compound & system & theory & maximum F–Nb–N valence angle [°] \\
\hline
gaseous NbF4(NHtBu) & name: (tert-butylamido)tetrafluoroniobium & ωB97X-D3(BJ) & 117 \\